DFT results

PBEsol+DMFT run on Ru3CoRh2Al6 in Cmmm finished: largest paramagnetic-state d-shell local moment at long times = 0.177 Bohr magnetons, largest unscreened (instantaneous) d-shell local moment = 1.382 Bohr magnetons
HSE06 run on BaSrCdPBi in Cmc21 finished: cell length a = 4.642 Å, lattice constant b = 17.36 Å, c = 8.161 Å, ρ = 5.832 g/cc, average nearest-neighbor distance = 2.927 Å, shortest interatomic distance d_min = 2.703 Å
HSE06 run on Zn2TiO4 in P4322, Ta substituting for Ti, 1 in 4 finished: calculated widest DOS gap near the Fermi level EF = 2.942 eV, calculated gap between the highest occupied and lowest unoccupied levels = 0.890 eV, total spin magnetic moment of the cell = 1 Bohr magnetons, maximum spin magnetic moment on a single atom = 0.650 Bohr magnetons [experiment: undoped Zn2TiO4 (cubic inverse spinel, Fd-3m): optical gap = 3.44 eV (direct Tauc plot, phase assigned within multiphase powder, diffuse reflectance Tauc plot)]
PBEsol run on Pt8Pd in I4/mmm (remark: without LO-TO splitting) finished: highest Γ-point phonon frequency = 191 1/cm